Simulation summary

crystal & space group & case & theory & electron affinity [eV] \\
\hline
Ba3CrN3 & P63/m & (0001) surface, 5.4 Å film & r2SCAN+rVV10 & 1.80 \\
CaO2 & Pna21 & (010) surface, 5.4 Å film & N12-SX & 1.13 \\